Calculated properties

amorphous SiOₓ with x = 1.5 (modelled as Si44O66), reaction Si-O + HCl → Si-Cl + H-O of one molecule with one Si-O bond, lowest found in a search over such bonds
functional: PBE0-D3(BJ) on r2SCAN+rVV10 geometries
remark: the same calculation in r2SCAN+rVV10 missed its lab check on reaction energies; the glass is a bond-switching model
reaction energy ΔE referenced to the isolated molecule and the bare glass, negative if favorable: -0.21 eV